Calculations on Ru at the Σ13 (431)[-111] STGB in fcc Cu (1 solute atom per 0.98 nm²) with PBEsol (remark: only its sign in r2SCAN was checked against measurements) yield a free-surface minus interface segregation energy per solute atom (Rice-Wang, negative = embrittling), with the most stable site on either fracture surface of 0.14 eV.
Calculations on the aq. reaction producing AsH3 + GaF(OH)2(H2O) from HF + Ga(OH)2(AsH2)(H2O) (in pure water, 1 M undissociated molecules, continuum solvation only) with LC-ωPBE-D3(BJ)/SMD//B3LYP-D4 (remark: checked against only a few measurements; the continuum hydrates HF too weakly) yield a Gibbs free energy change for the reaction at 25 °C of -45.8 kJ/mol.
Calculations on a surface Hf atom (bonded to 7 O, and to F of the adsorbate; 1.9 Å below the adsorbate-free surface's top heavy atom) beside reacted ClF3 (split into ClF2 (on Hf) and F (on Hf)) on hydroxylated monoclinic HfO2(-111) surface (2.3 terminal OH/nm², 2.3 bridging OH/nm²) (surface coverage 0.76 nm⁻²) with HSE06 ΔSCF on r2SCAN+rVV10 geometries (remark: its lab check passed, but had no case like this; its calibration, in a metal, may not carry over; other products may be lower; less sure for a transition metal in a compound) yield a Hf 4f7/2 binding energy (referenced to the vacuum level of the adsorbate-free surface, calibrated to one measured line) of 21.97 eV.
Calculations on a pair of neutral W and Hg atoms in vacuum (lowest electronic state found, classical scattering, repulsive part of the potential, vs. center-of-mass energy) with scalar-relativistic ωB97M-V (remark: not checked against measurements) yield a MTCS at 100 eV of 5.75 Å², a MTCS at 300 eV of 3.77 Å², a MTCS at 1000 eV of 2.25 Å² and a MTCS at 3000 eV of 1.32 Å².
With r2SCAN+rVV10, we obtain for a single Ir adatom on Ir(111) with Ga in a quarter of its top layer (remark: not checked against measurements; the added element's arrangement is assumed) a lowest-barrier direction's hop activation energy of 0.371 eV and a surface exchange barrier of 0.579 eV.
Calculations on tetragonal P42/nmc ZrO2 with Mg substituting 3.12% of the cation sites and charge-compensating vacancies on 1.56% of the O sites (film constrained in plane to the (001) net of the polar phase, biaxially strained by -1%, own lowest-energy orientation, alloy modeled by one Zr31MgO63 SQS) with r2SCAN+rVV10 yield a mean Born charge of magnesium of 2.32 e, a mean Born charge of zirconium of 5.41 e and a mean Born charge of oxygen of -2.70 e.
Calculations on NO adsorbed on Si-terminated ZrSi2(021) (axes c < a < b) with detailed balance with unit sticking on optB88-vdW//rev-vdW-DF2 (remark: the same calculation in rev-vdW-DF2 missed its lab check on binding energies; the surface itself rearranges) yield a log10 of the desorption rate constant in s⁻¹ at 200 °C of -14.2, a log10 of the desorption rate constant in s⁻¹ at 300 °C of -8.8 and a log10 of the desorption rate constant in s⁻¹ at 400 °C of -5.0.
With PBEsol ΔSCF on r2SCAN geometries, we obtain for a Ti monovacancy next to interstitial H in anatase TiO2 (charge -3, atom: O with 2 Ti at 1.79 to 1.81 Å, 2.3 Å from the defect) (remark: such values missed their lab check) a ΔBE(O 1s) vs. defect-free bulk of -0.69 eV.
Calculations on a C atom (bonded to 3 H and N; C-N 1.47 Å) of intact adsorbed (3-dimethylaminopropyl)dimethylindium on pristine surface of amorphous InGaZnO4 (surface coverage 0.86 nm⁻²) with PBEsol ΔSCF on r2SCAN+rVV10 geometries (remark: its lab check passed, but had no case like this; one small patch, and a learned potential made the glass; partly dissociated, with a bond stretched by over 18%; at best metastable, as a reacted form is lower) yield a C 1s binding energy (referenced to the vacuum level of the adsorbate-free surface, calibrated to one measured line) of 292.76 eV.
Calculations on an O atom (bonded to C, and to W of the surface; accepting an H bond from O) of intact adsorbed hexafluoroacetylacetone (enol) on pristine tungsten (110) substrate (surface coverage 0.88 nm⁻²) with RPBE ΔSCF on r2SCAN+rVV10 geometries (remark: not checked against measurements) yield a core-level O 1s binding-energy shift (relative to O bonded to C in gaseous Hhfac, after adding the adsorbate-free surface's work function) of -2.85 eV.
Calculations on P randomly substituted for Si in TiSi2 (space group Fddd) (c = 6.2/100 per lattice site, or 9% relative to Si sites only) with PBEsol yield a density of states at the Fermi level of 0.30 states/(eV atom).
With r2SCAN on r2SCAN+rVV10 geometries, we obtain for intact adsorbed SiMe3(NHSiMe3) on bare monoclinic ZrO2(-111) (coverage 0.75 per nm²) (remark: at best metastable, as a reacted form is lower) a change in vacuum level on adsorption (after minus before) of -0.75 eV.
With r2SCAN, we obtain for a B monovacancy in c-BN (defect charge of -3) (remark: such values missed their lab check, which had only other elements) an initial-state B 1s core-level shift (CLS) in binding energy vs. pristine bulk, mean over 12 atoms 2.5 Å from the defect centre of -2.32 eV.
With LAK on r2SCAN geometries, we obtain for a Zn atom (bonded to 4 O; 3.84 Å from the defect) at an O vacancy (charge +2; the missing O was bonded to 1 Ga and 2 Zn; nearest metals Zn at 2.0 Å, Ga at 2.0 Å, Zn at 2.5 Å, Zn at 3.2 Å and Ga at 3.2 Å) in amorphous gallium zinc oxide with an atomic Ga:Zn ratio of 1:5 (remark: such values missed their lab check; a learned potential made the glass) a QCC C_Q for Zn-67 of -7.5 MHz.
With optB88-vdW//rev-vdW-DF2, we obtain for SiI3 adsorbed on Mo(321) (remark: the same calculation in rev-vdW-DF2 missed its lab check; some starts fell apart, so it may be short-lived) a formation energy relative to HI(g), SiH4(g) and H2(g) of -4.93 eV.
With HSE06 on r2SCAN geometries, we obtain for an O atom (bonded to 1 Ga and 2 Zn; 2.57 Å from the defect) at interstitial H (charge +1; as a hydroxyl; nearest metals Ga at 2.4 Å, Ga at 2.4 Å, Zn at 2.4 Å, Ga at 2.7 Å and Zn at 2.8 Å) in a-In–Ga–Zn–O with cation ratio In:Ga:Zn = 1:2:1 (remark: such values missed their lab check; a learned potential made the glass) a ¹⁷O NMR quadrupolar coupling parameter C_Q of 5.81 MHz.
Calculations on an O-site vacancy in a stack of orthorhombic Hf0.5Zr0.5O2 between two TiN(111) contacts with O added at an areal density of 5.6 nm⁻² (orthorhombic Hf0.5Zr0.5O2 side of interface 2, 6.2 Å from the outer electrode plane, site with 2 Hf and 1 Zr nearest neighbors, sheet density 6.3×10¹³ cm⁻²) with LAK (remark: one site in one model; not checked against measurements) yield a formation energy with the electron reservoir at the electrode Fermi level and O2 molecules as the atomic reservoir of 6.53 eV, an O scavenging energy, site to electrode interstitial (negative if favorable) of 8.00 eV, a scavenging energy for moving this site's O into an existing N vacancy in the electrode (negative = favourable) of 1.69 eV and an O transfer energy from this site to the nearer interface (negative = favourable) of 2.80 eV.
With r2SCAN+rVV10, we obtain for tetragonal (P42/nmc) ZrO2 with La on 6.25% of the cation sites and V on 6.25% of the cation sites (stress-free, one quasi-random Zr28La2V2O64 cell) a calculated density of 5.982 g/cm3 and an effective frequency of the polar phonons of 238 1/cm.
With r2SCAN-D4//ωB97X-D3(BJ), we obtain for the electron-impact fragmentation of SiF3 gas into the cation SiF2⁺ and the atomic anion F⁻ (remark: not checked against measurements) a reaction threshold energy from thermochemistry at 0 K of 11.94 eV.
With ωB97M-V//ωB97X-D3(BJ), we obtain for the IrCl(CO)⁻ + CO dissociation channel of gas-phase IrCl(CO)2⁻ (remark: not checked against measurements) an E_diss at 0 K of 1.12 eV.
Calculations on the reaction C6H15O3Si* + H2O → Si(nPr)(OMe)3 + OH* at a full inhibitor layer of trimethoxy(propyl)silane (bound by Si(nPr)(OMe)3 → SiC6H15O3* + ½ H2; 1.9 per nm²) on clean (0001) surface of ruthenium (A = 1.57 nm² per cell) with r2SCAN+rVV10 (remark: this method missed its lab check on layers' densities and losses) yield an Ea from the adsorbed state of 1.00 eV, a ΔE‡ relative to the separated reactants of 0.54 eV, a ΔEr for forming the adsorbed products from the non-interacting reactants of -0.65 eV, a reaction energy including product desorption, relative to the separated reactants of 0.65 eV and a desorption energy of the gaseous by-product of 1.30 eV.
With r2SCAN on HSE06 geometries, we obtain for a C-on-Si substitution next to a C-on-Si substitution in β-Si3N4 (charge +1, spin 1/2, about Cs symmetry, nucleus: C with 4 N at 1.46 to 1.53 Å, part of the defect, 1.46 Å from the atom with the most spin) (remark: in a test radical the isotropic part was over 25% off the all-electron value) a carbon-13 contact hyperfine coupling of -30.1 MHz and a b(¹³C) (where A∥ = a + 2b) of 1.93 MHz.
With PBEsol, we obtain for Si-doped monoclinic (P21/c) HfO2 with 6.25% of the cation sites substituted, the dopants filling adjacent cation planes in turn, normal to the polar phase's c axis (unstrained Hf30Si2O64 supercell) (remark: not checked against measurements) an energy difference from the polar Pca2_1 phase, E − E(Pca2_1) of -46.8 meV per formula unit.
Calculations on interstitial N in zinc-blende ZnSe (space group F-43m) with HSE06 yield a nearest-neighbour distance dNN of N (neighbour: Se), charge +1 of 1.72 Å, a nearest-neighbour distance dNN of N (neighbour: Se), charge 0 of 1.83 Å and a nearest-neighbour distance dNN of N (neighbour: Zn), charge -1 of 1.87 Å.
With TASK on r2SCAN geometries, we obtain for β-Ga2O3 (C2/m) with Cl on 1.11% of the O sites (6.3×10²⁰ cm⁻³) (periodic array of neutral dopants, site beside 3 Ga (1 of them tetrahedral), at the undoped r2SCAN lattice, no spin-orbit coupling) (remark: the same calculation in HSE06 missed its lab check) a ΔEBM (pristine host, rigid-band model, equal electron density) of 0.781 eV, an optical effective mass m*_opt from rigidly filling the undoped host's conduction band with as many electrons of 0.406 m₀ and an unscreened Drude plasma frequency of the pure host with equivalent rigid-band electron doping of 1.47 eV.
Calculations on the reaction CH2CH(CH2)O* → CH2CHCH2* + O* on Rh(211) with r2SCAN+rVV10//rev-vdW-DF2 (remark: not checked against measurements; the slab's lower magnetic state isn't used) yield a reaction energy for separately adsorbed reactants and products of -1.42 eV.
With RPBE//rev-vdW-DF2, we obtain for the reaction Pt(acac)* → Pt(CH3C(O)CHC(CH2)O)* + H* on Si-terminated PtSi(011) (axes b < a < c) (acac: acetylacetonate) (remark: the barrier may be too low, as DFT didn't follow the whole path) a barrier height from the adsorbed reactant to the transition state of 1.12 eV.
With RPBE//rev-vdW-DF2, we obtain for an adlayer of CH3O on Al/Co-terminated CoAl(110) (0.91 nm² cell) (remark: not checked against measurements; the surface itself rearranges; at best metastable in rev-vdW-DF2) a coverage-dependent average formation energy per adsorbate, θ = 13.2 nm⁻², relative to CH4, H2O and H2 in the gas phase of 2.00 eV.
With HSE06 on r2SCAN geometries, we obtain for an O atom (bonded to 3 In and 1 Ga; 3.48 Å from the defect) at an O vacancy holding one H (charge +1; as H on metal; the missing O was bonded to 4 In; nearest metals In at 2.2 Å, In at 2.2 Å, In at 2.5 Å, In at 3.1 Å and Zn at 3.4 Å) in a-In–Ga–Zn–O with cation ratio In:Ga:Zn = 10:1:1 (remark: such values missed their lab check; a learned potential made the glass; the sign means little, as η is near 1) a ¹⁷O NMR quadrupolar coupling parameter C_Q of 2.36 MHz.
Calculations on Pd5As (space group C2/m) (structure optimized with r2SCAN, axes chosen so that c > b > a) with HSE06 yield a resistivity-mean free path product ρλ in the constant-λ approximation (from the orientationally averaged conductivity) of 15.7 ×10⁻¹⁶ Ω m².
Calculations on dissolved Ni in Mo2C (space group Pbcn) (rich limits set by the pure elements or spontaneous vacancies, ignoring other compounds) with RPBE on r2SCAN geometries (remark: not checked against measurements) yield a Q_int (equilibrium, Mo-rich, from the most stable site) of 3.57 eV and a Q_int (equilibrium, C-rich, from the most stable site) of 3.85 eV.
Calculations on clean Si-Co-Si trilayer-terminated CoSi2(111) with adsorbed F2 (coverage 0.91 per nm², reacted: split into 2 × F (on Si), 1 F-F bond opened) with r2SCAN+rVV10 yield a total Bader charge on the initial adsorbate atoms of -1.75 e and a ΔΦ_ads of 0.13 eV.